DFT results

Formula  Symmetry  Case  Method  Remark  Substitution energy [eV]
Cd3ZnSeS3  Pmm2  arsenic substitutional on sulfur (AsS) (next to 3 Cd and 1 Zn), site fraction 1/12  r²SCAN+rVV10  -  2.67
Ni3IrSi4  Pm  arsenic substitutional on silicon (AsSi) (site 4 of 4), site fraction 1/16  r2SCAN meta-GGA  doubtful: it includes the strain energy of another functional's geometry  0.70
CaZn2Sb2  P-3m1  sulfur substitutional on antimony (SSb), site fraction 1/12  vdW-DF-cx  doubtful: it includes the strain energy of another functional's geometry  -0.97
Hg2STe  R3m  bismuth substitutional on tellurium (BiTe), site fraction 1/7  r2SCAN meta-GGA  -  1.25
InAlO3  R32  tin substitutional on indium (SnIn), site fraction 1/8  SevenNet-0 (machine-learned potential)  -  0.43
TaMoN2  P-6m2  titanium substitutional on tantalum (TiTa), site fraction 1/9  DFT (PBE)  doubtful: it includes the strain energy of another functional's geometry  -1.58
Sn2Si4C5Ge  Pm  aluminum substitutional on tin (AlSn) (4-fold site), site fraction 1/4  r2SCAN meta-GGA  -  -1.37
BaSrTi2O6  P4mm  zirconium substitutional on titanium (ZrTi) (6-fold site), site fraction 1/6  r²SCAN+rVV10  doubtful: it includes the strain energy of another functional's geometry  -0.59